With r2SCAN, we obtain for beryllium hopping between interstitial positions in β-Ga2O3 (+2 charge state) a migration barrier along [0 1 0] of 0.85 eV, an upper-bound migration energy Em parallel to the (2 0 -1) plane of 1.45 eV and an upper-bound estimate of the three-dimensional migration energy barrier of 1.54 eV.
Calculations on migration of the calcium vacancy in Ca6In2O (Fm-3m) (path: the easiest) with r²SCAN on a learned potential's paths yield a migration energy barrier of 0.43 eV.
With RPA+ on r²SCAN's orbitals, we obtain for carbon hopping between interstitial positions in α-quartz GeO2 (+4 charge state) (remark: r2SCAN's barrier changed by +0.40 eV from the smaller supercell to the larger, so it may not be converged in the cell's size; In r2SCAN a form with the displaced host atom further from the guest, or the host further rearranged, lies up to 0.3 eV below the lowest compact form; this method missed its lab check) an Em (3D) of 1.49 eV.
Calculations on Cl migration by the interstitial mechanism in ZrO2 (P42/nmc) (tetragonal, charge +1) with r2SCAN (remark: r2SCAN's barrier changed by -1.27 eV from the smaller supercell to the larger, so it may not be converged in the cell's size; With this defect the whole of the smaller supercell can distort from the tetragonal structure, and fall in r2SCAN by 1.2 eV) yield a migration barrier within the (0 0 1) plane of 0.95 eV and an upper-bound estimate of the three-dimensional migration energy barrier of 1.79 eV.
Calculations on arsenic hopping between interstitial positions in zinc blende BN (+5 charge state) with RPA+ on HSE06's orbitals (remark: In r2SCAN a form with the displaced host atom further from the guest, or the host further rearranged, lies up to 1.0 eV below the lowest compact form; this method missed its lab check) yield an Em (3D) of 7.49 eV.
With RPA+ on HSE06's orbitals, we obtain for tin hopping between interstitial positions in zinc blende BAs (+2 charge state) (remark: r2SCAN's barrier changed by +1.13 eV from the smaller supercell to the larger, so it may not be converged in the cell's size; In r2SCAN the search met a form with two or more host atoms on other elements' sites, 2.9 eV under the path's top; this method missed its lab check) an Em (3D) of 3.07 eV.
With r2SCAN, we obtain for Cu migration by the interstitial mechanism in HfO2 (polar orthorhombic, charge +1) (remark: this method missed its lab check) a migration barrier along [0 0 1] of 1.09 eV.
With HSE06, we obtain for zinc-vacancy-assisted migration of zinc-site copper in zinc blende ZnSe (-3 charge state) (remark: The guest and the vacancy have formal charges of one sign, so they may repel, and be kept together only by the definition) an Em (3D) of 1.21 eV and a highest TS energy among impurity hops of 0.97 eV.
Calculations on carbon hopping between interstitial positions in zinc blende InP (neutral, unpaired electrons: 2) with RPA+ on r²SCAN's orbitals (remark: If the spin changes on the way, to 0 unpaired electrons, the barrier in r2SCAN could be as low as 1.05 eV; If the spin changes on the way, to 0 unpaired electrons, the barrier in HSE06 could be as low as 1.12 eV) yield an Em (3D) of 1.32 eV.
With CCSD(T) embedded in RPA+, we obtain for gallium hopping between interstitial positions in 4H-SiC (+1 charge state) (remark: this method missed its lab check) a migration energy within the (0 0 1) plane of 1.79 eV.
Calculations on chlorine hopping between interstitial positions in garnet Y3Al5O12 (+1 charge state) with HSE06 yield an Em (3D) of 1.22 eV.
Calculations on silver hopping between interstitial positions in orthorhombic YF3 (neutral, unpaired electrons: 1) with HSE06 yield a migration barrier along [0 1 0] of 0.53 eV.
Calculations on vanadium hopping between interstitial positions in fluorite-type CaF2 (+3 charge state, unpaired electrons: 2) with r2SCAN (remark: r2SCAN's barrier changed by -0.44 eV from the smaller supercell to the larger, so it may not be converged in the cell's size) yield an Em (3D) of 2.33 eV.
With HSE06, we obtain for chromium hopping between interstitial positions in θ-Al2O3 (+3 charge state, unpaired electrons: 3) (remark: r2SCAN's barrier changed by +0.47 eV from the smaller supercell to the larger, so it may not be converged in the cell's size; In r2SCAN a form with the displaced host atom further from the guest, or the host further rearranged, lies up to 0.2 eV below the lowest compact form) a migration barrier along [0 1 0] of 1.67 eV.
With r2SCAN, we obtain for sulfur hopping between interstitial positions in zinc blende GaAs (neutral) an Em (3D) of 0.79 eV.
Calculations on hafnium hopping between interstitial positions in rhombohedral YOF (+4 charge state) with HSE06 (remark: r2SCAN's barrier changed by +0.34 eV from the smaller supercell to the larger, so it may not be converged in the cell's size; In r2SCAN the search met a form with two or more host atoms on other elements' sites, 3.1 eV under the path's top; The lowest form's or the saddle's largest moves, in the smaller cell and then in HSE06, add up to over 0.8 Å, so HSE06's value is less sure) yield a migration barrier within the (0 0 1) plane of 3.59 eV.
With RPA+ on r²SCAN's orbitals, we obtain for copper hopping between interstitial positions in rhombohedral LiTaO3 (+1 charge state) (remark: this method missed its lab check) a migration energy within the (0 0 1) plane of 0.83 eV.
With r2SCAN, we obtain for silicon-vacancy-assisted migration of silicon-site oxygen in diamond-cubic Si (-2 charge state) (remark: In HSE06 the form with 2 unpaired electrons is 0.09 eV lower, and its own barrier is 1.96 eV; this method missed its lab check) an Em (3D) of 1.68 eV.
With HSE06, we obtain for P migration by the interstitial mechanism in SiGe (ordered zinc-blende, charge +1) an Em (3D) of 0.47 eV.
With r2SCAN, we obtain for Ni migration by the interstitial mechanism in La2O3 (hexagonal, charge 0) (remark: this method missed its lab check) a migration energy within the (0 0 1) plane of 0.67 eV.
Calculations on migration of the yttrium vacancy in bixbyite Y2O3 (-3 charge state) with RPA+ on r²SCAN's orbitals (remark: not checked against measurements) yield a single-hop diffusion barrier at the second-shortest hop distance of 3.53 Å of 2.97 eV.
With RPA+ on HSE06's orbitals, we obtain for carbon hopping between interstitial positions in diamond-cubic Ge (neutral, unpaired electrons: 2) (remark: The program warned of gap_may_close) an Em (3D) of 0.53 eV.
Calculations on migration of the fluorine vacancy in fluorite-type BaF2 (+1 charge state) with HSE06 yield a hopping barrier ΔEm for the shortest site-to-site jump (3.10 Å) of 0.33 eV.
With r2SCAN, we obtain for titanium-vacancy-assisted migration of titanium-site gallium in rock salt TiN (remark: The lowest form has the vacancy as far from the guest as the definition allows, so they may repel, and be kept together only by the definition) an Em (3D) of 3.76 eV and a highest TS energy among impurity hops of 1.50 eV.
With RPA+ on HSE06's orbitals, we obtain for silicon hopping between interstitial positions in wurtzite AlN (neutral) (remark: this method missed its lab check) a migration energy within the (0 0 1) plane of 0.68 eV.
Calculations on Zn migration by the interstitial mechanism in GaN (P63mc) (wurtzite, charge +2) with r2SCAN yield a migration barrier within the (0 0 1) plane of 1.08 eV and an upper-bound estimate of the three-dimensional migration energy barrier of 1.15 eV.
With r2SCAN, we obtain for silicon hopping between interstitial positions in bulk 2H-WSe2 (+2 charge state) (remark: this method missed its lab check) a migration energy within the (0 0 1) plane of 1.14 eV.
With HSE06 on a learned potential's paths, we obtain for nickel hopping between interstitial positions in Ni2SiO4 olivine (ion charge: 2, path: the easiest) a migration energy barrier of 0.87 eV.
Calculations on oxygen hopping between interstitial positions in fcc Cu with r2SCAN yield an Em (3D) of 0.59 eV.
With HSE06 on a learned potential's paths, we obtain for migration of the bismuth vacancy in BiSbTe3 (P2/m) (ion charge: 3, path: the easiest) a migration energy barrier of 1.44 eV.
Calculations on phosphorus hopping between interstitial positions in orthorhombic Si2N2O (-1 charge state) with CCSD(T) embedded in RPA+ (remark: this method missed its lab check) yield a migration barrier along [0 0 1] of 1.25 eV.
With HSE06, we obtain for tungsten hopping between interstitial positions in anatase TiO2 (+4 charge state) an Em (3D) of 2.15 eV.